DFT results

Compound & Symmetry & Case & Theory & Remark & Result \\
\hline
diamond cubic Si & Fd-3m & Mo on Si's site, charge -1, 1 unpaired electron, no free-carrier scattering, 1e20 defects/cm³ & HSE06 (partly with r²SCAN force constants) + T-matrix and Boltzmann transport & the same calculation in r2SCAN missed its lab check on dopants that give free carriers; leaves out scattering by the defect's spin or reorientation; from a small supercell, whose images affect the defect strongly; the force constants are rough & lattice thermal conductivity at 300 K (free paths limited by boundaries to 20 nm) 13.0 W/(m K); lattice thermal conductivity at 300 K (free paths limited by boundaries to 100 nm) 24.4 W/(m K); lattice thermal conductivity at 300 K (free paths limited by boundaries to 1000 nm) 37.8 W/(m K) \\
monoclinic HfO2 & P21/c & P on O's site, threefold O site, charge +1, P relaxed off the site, like an interstitial beside a vacancy, no free-carrier scattering, 1e20 defects/cm³, axes a < b < c & r²SCAN + T-matrix and Boltzmann transport & this method missed its lab check on dopants that give free carriers; the defect's scattering is probably a little low; the host's anharmonic force constants fit less well than usual & lattice thermal conductivity at 300 K (along a) 10.3 W/(m K); lattice thermal conductivity at 300 K (along b) 11.1 W/(m K); lattice thermal conductivity at 300 K (perpendicular to a and b) 8.87 W/(m K) \\
B1 MgO & - & titanium replacing magnesium, 1 × 10²⁰ cm⁻³ defects in the +1 charge state, 1 unpaired electron each, excluding scattering by free carriers & r²SCAN + T-matrix and Boltzmann transport & this method missed its lab check on dopants that give free carriers; the defect's scattering is probably a little low; leaves out scattering by the defect's spin or reorientation & lattice thermal conductivity at 300 K (free paths limited by boundaries to 20 nm) 18.0 W/(m K); lattice thermal conductivity at 300 K (free paths limited by boundaries to 100 nm) 29.1 W/(m K); lattice thermal conductivity at 300 K (free paths limited by boundaries to 1000 nm) 39.6 W/(m K) \\
bixbyite In2O3 & Ia-3 & Ni on In's site, S6-symmetric In site, charge -1, 2 unpaired electrons, no free-carrier scattering, 1e20 defects/cm³ & PBEsol (partly with r²SCAN force constants) + T-matrix and Boltzmann transport & the same calculation in r2SCAN missed its lab check on dopants that give free carriers; the defect's scattering is probably a little low; leaves out scattering by the defect's spin or reorientation & lattice thermal conductivity at 300 K (free paths limited by boundaries to 20 nm) 3.48 W/(m K); lattice thermal conductivity at 300 K (free paths limited by boundaries to 100 nm) 5.82 W/(m K); lattice thermal conductivity at 300 K (free paths limited by boundaries to 1000 nm) 9.81 W/(m K) \\
beta-Si3N4 & P63/m, no. 176 & potassium replacing silicon, K shifted off its lattice site (interstitial-like, adjacent vacancy), net defect charge -3, no phonon scattering by carriers, direction-averaged & PBEsol (partly with r²SCAN force constants) + T-matrix and Boltzmann transport & the same calculation in r2SCAN missed its lab check on dopants that give free carriers; the defect's scattering is probably a little low; rough, as it's largely extrapolated to long waves; this method makes the pure crystal's conductivity far too high; rough, as a distortion around the defect is nearly unstable & lattice thermal conductivity at 300 K (1e21 defects/cm³) 22.7 W/(m K) \\
rutile SnO2 & - & carbon replacing oxygen, defect charge -1, spin moment 1 μB, n_def = 1×10²⁰ cm⁻³, scattering by free carriers excluded, direction-averaged & r²SCAN + T-matrix and Boltzmann transport & this method missed its lab check on dopants that give free carriers; leaves out scattering by the defect's spin or reorientation & lattice thermal conductivity at 300 K (with only the defect's mass change) 47.0 W/(m K) \\
C & Fd-3m & Ba on C's site, charge +2, 2 unpaired electrons, no free-carrier scattering & r²SCAN + T-matrix and Boltzmann transport & this method missed its lab check on dopants that give free carriers; leaves out scattering by the defect's spin or reorientation & lattice thermal conductivity at 300 K (1e17 defects/cm³) 2320 W/(m K); lattice thermal conductivity at 300 K (1e18 defects/cm³) 2150 W/(m K); lattice thermal conductivity at 300 K (1e19 defects/cm³) 1360 W/(m K); lattice thermal conductivity at 300 K (1e20 defects/cm³) 389 W/(m K) \\
4H-SiC & - & cadmium replacing carbon, 4H, C(h) site, neutral charge state, 2 unpaired electrons, directionally averaged & PBEsol (partly with r²SCAN force constants) + T-matrix and Boltzmann transport & the same calculation in r2SCAN missed its lab check; leaves out scattering by the defect's spin or reorientation; from a small supercell, whose images affect the defect strongly & lattice thermal conductivity at 300 K (1e17 defects/cm³) 421 W/(m K); lattice thermal conductivity at 300 K (1e18 defects/cm³) 396 W/(m K); lattice thermal conductivity at 300 K (1e19 defects/cm³) 287 W/(m K); lattice thermal conductivity at 300 K (1e20 defects/cm³) 113 W/(m K) \\
α-Ga2O3 & - & arsenic replacing oxygen, orientationally averaged, 1×10²⁰ cm⁻³ defects in the +5 charge state, As displaced on relaxation into an interstitial–vacancy-like pair, without phonon–carrier scattering & r²SCAN + T-matrix and Boltzmann transport & this method missed its lab check on dopants that give free carriers; the defect's scattering is probably a little low; rough, as a distortion around the defect is nearly unstable & lattice thermal conductivity at 300 K (free paths limited by boundaries to 20 nm) 4.30 W/(m K); lattice thermal conductivity at 300 K (free paths limited by boundaries to 100 nm) 5.59 W/(m K); lattice thermal conductivity at 300 K (free paths limited by boundaries to 1000 nm) 7.25 W/(m K) \\
wurtzite AlN & P63mc, no. 186 & magnesium interstitial, defect conc. 1E20/cm³, charge 0 & r²SCAN + T-matrix and Boltzmann transport & this method missed its lab check & lattice thermal conductivity at 300 K (perpendicular to c) 128 W/(m K); lattice thermal conductivity at 300 K (along c) 113 W/(m K) \\
c-BP & - & tungsten replacing boron, charge state q = 0, spin S = 1/2, defect density 1×10²⁰ cm⁻³ & r²SCAN + T-matrix and Boltzmann transport & this method missed its lab check; leaves out scattering by the defect's spin or reorientation; rough, as its electronic state depends on the k-points; the force constants are rough; sensitive to a small gap between the defect's levels & lattice thermal conductivity at 300 K (with only the defect's mass change) 123 W/(m K); lattice thermal conductivity at 300 K (with only the defect's force-constant change) 178 W/(m K) \\
argutite (GeO2) & - & vacancy on the O sublattice, defect conc. 1E20/cm³, charge 0 & r²SCAN + T-matrix and Boltzmann transport & this method missed its lab check; a lower structure may have been missed; this charge state may not be the stable one & lattice thermal conductivity at 300 K (perpendicular to c) 30.6 W/(m K); lattice thermal conductivity at 300 K (along c) 49.9 W/(m K) \\
zinc-blende InAs & F-43m, no. 216 & lanthanum replacing indium, neutral charge state & PBEsol (partly with r²SCAN force constants) + T-matrix and Boltzmann transport & the same calculation in r2SCAN missed its lab check; from a small supercell, whose images affect the defect strongly; the host's gap nearly or wholly closes in this functional & lattice thermal conductivity at 300 K (1e17 defects/cm³) 20.6 W/(m K); lattice thermal conductivity at 300 K (1e18 defects/cm³) 19.5 W/(m K); lattice thermal conductivity at 300 K (1e19 defects/cm³) 15.1 W/(m K); lattice thermal conductivity at 300 K (1e20 defects/cm³) 8.51 W/(m K); lattice thermal conductivity at 300 K (1e21 defects/cm³) 3.88 W/(m K) \\
cubic BAs & F-43m & interstitial P, charge +1, no free-carrier scattering, 1e20 defects/cm³ & HSE06 (partly with r²SCAN force constants) + T-matrix and Boltzmann transport & the same calculation in r2SCAN missed its lab check on dopants that give free carriers; from a small supercell, whose images affect the defect strongly & lattice thermal conductivity at 300 K (free paths limited by boundaries to 20 nm) 16.8 W/(m K); lattice thermal conductivity at 300 K (free paths limited by boundaries to 100 nm) 37.4 W/(m K); lattice thermal conductivity at 300 K (free paths limited by boundaries to 1000 nm) 57.5 W/(m K) \\
ZnInGaO4 & R3m, no. 160 & niobium replacing indium, ordered model, q = +2, n_def = 1×10²⁰ cm⁻³, without phonon-carrier scattering & r²SCAN + T-matrix and Boltzmann transport & this method missed its lab check on dopants that give free carriers; the defect's scattering is probably a little low; the change in the bonds probably reaches beyond the atoms calculated; the real, disordered material conducts heat much less well & lattice thermal conductivity at 300 K (along c) 14.9 W/(m K) \\
wurtzite GaN & P63mc & Bi on Ga's site, charge +2, no free-carrier scattering, 1e20 defects/cm³, averaged over directions & r²SCAN + T-matrix and Boltzmann transport & this method missed its lab check on dopants that give free carriers & lattice thermal conductivity at 300 K (with only the defect's mass change) 105 W/(m K) \\
wurtzite ZnO & P63mc, no. 186 & vanadium replacing zinc, defects with charge +1 and 2 unpaired electrons, no phonon scattering by free carriers, mean over crystal directions & HSE06 (partly with r²SCAN force constants) + T-matrix and Boltzmann transport & the same calculation in r2SCAN missed its lab check on dopants that give free carriers; the defect's scattering is probably a little low; leaves out scattering by the defect's spin or reorientation & lattice thermal conductivity at 300 K (1e17 defects/cm³) 54.1 W/(m K); lattice thermal conductivity at 300 K (1e18 defects/cm³) 54.1 W/(m K); lattice thermal conductivity at 300 K (1e19 defects/cm³) 53.6 W/(m K); lattice thermal conductivity at 300 K (1e20 defects/cm³) 49.6 W/(m K); lattice thermal conductivity at 300 K (1e21 defects/cm³) 33.3 W/(m K) \\
zinc-blende ZnSe & F-43m, no. 216 & vacancy on the Se sublattice, charge state +2, free-carrier scattering neglected & PBEsol (partly with r²SCAN force constants) + T-matrix and Boltzmann transport & the same calculation in r2SCAN missed its lab check on dopants that give free carriers; the defect's scattering is probably a little low; a lower structure may have been missed; this charge state may not be the stable one & lattice thermal conductivity at 300 K (1e17 defects/cm³) 18.1 W/(m K); lattice thermal conductivity at 300 K (1e18 defects/cm³) 17.9 W/(m K); lattice thermal conductivity at 300 K (1e19 defects/cm³) 15.9 W/(m K); lattice thermal conductivity at 300 K (1e20 defects/cm³) 9.29 W/(m K); lattice thermal conductivity at 300 K (1e21 defects/cm³) 3.64 W/(m K) \\
zinc-blende InP & F-43m, no. 216 & arsenic replacing indium, 1 × 10²⁰ cm⁻³ defects in the +1 charge state, 1 unpaired electron each, excluding scattering by free carriers & HSE06 (partly with r²SCAN force constants) + T-matrix and Boltzmann transport & the same calculation in r2SCAN missed its lab check on dopants that give free carriers; the defect's scattering is probably a little low; leaves out scattering by the defect's spin or reorientation; from a small supercell, whose images affect the defect strongly & lattice thermal conductivity at 300 K (with only the defect's force-constant change) 22.3 W/(m K) \\
wurtzite InN & P63mc & C on In's site, charge +1, C relaxed off the site, no free-carrier scattering, 1e20 defects/cm³, averaged over directions & HSE06 (partly with r²SCAN force constants) + T-matrix and Boltzmann transport & the same calculation in r2SCAN missed its lab check on dopants that give free carriers; the defect's scattering is probably a little low; from a small supercell, whose images affect the defect strongly; rough, as an atom is too loosely held to be harmonic & lattice thermal conductivity at 300 K (with only the defect's force-constant change) 21.0 W/(m K) \\
ZnTe & F-43m & P on Zn's site, charge +1, no free-carrier scattering, 1e20 defects/cm³ & r²SCAN + T-matrix and Boltzmann transport & this method missed its lab check on dopants that give free carriers; the defect's scattering is probably a little low & lattice thermal conductivity at 300 K (with only the defect's force-constant change) 7.47 W/(m K) \\
zinc-blende GaAs & - & manganese interstitial, charge state +2, 5 unpaired electrons, free-carrier scattering neglected, defect concentration 1 × 10²⁰ cm⁻³ & PBEsol (partly with r²SCAN force constants) + T-matrix and Boltzmann transport & the same calculation in r2SCAN missed its lab check on dopants that give free carriers; the defect's scattering is probably a little low; leaves out scattering by the defect's spin or reorientation & lattice thermal conductivity at 300 K (with only the defect's force-constant change, as if it had no mass) 28.6 W/(m K) \\
α-Al2O3 & R-3c & V on Al's site, charge +2, no free-carrier scattering, 1e20 defects/cm³, averaged over directions & HSE06 (partly with r²SCAN force constants) + T-matrix and Boltzmann transport & the same calculation in r2SCAN missed its lab check on dopants that give free carriers; the defect's scattering is probably a little low & lattice thermal conductivity at 300 K (free paths limited by boundaries to 20 nm) 10.8 W/(m K); lattice thermal conductivity at 300 K (free paths limited by boundaries to 100 nm) 17.3 W/(m K); lattice thermal conductivity at 300 K (free paths limited by boundaries to 1000 nm) 25.6 W/(m K) \\
zinc-blende AlP & F-43m & Ru on Al's site, charge +1, no free-carrier scattering, 1e20 defects/cm³ & r²SCAN + T-matrix and Boltzmann transport & this method missed its lab check on dopants that give free carriers & lattice thermal conductivity at 300 K (with only the defect's mass change) 50.7 W/(m K) \\